Calculated properties

* SnPd3Ca (Cmcm): r²SCAN ħω_p 3.98 eV, root-mean-square Fermi velocity 5.12 ×10⁵ m/s, product of resistivity and mean free path 17.1 ×10⁻¹⁶ Ω m², minimum plasma energy ħω_p 3.36 eV, maximum plasma frequency 4.69 eV, ρ_0λ along the best axis 12.2 ×10⁻¹⁶ Ω m²